Calculated properties

Formula  Symmetry  Method  Energy at which direct absorption first reaches 1 per micrometre [eV]  Theoretical absorption onset energy minus bandgap [eV]  Energy at which direct absorption first reaches 10 per micrometre [eV]  Optical absorption coefficient for vertical transitions at a wavelength of 589 nm [per μm]  Theoretical maximum power conversion efficiency of a 0.5 μm thick solar cell from direct absorption [%]
(NO2)2(S3O10)  Cc, no. 9  r2SCAN+rVV10 shifted to the HSE06 gap  4.14  0.11  5.26  0.00  0.0
Ba3V(BO3)3  R-3  r2SCAN+U shifted to the HSE06 gap  4.84  1.70  7.02  0.00  0.2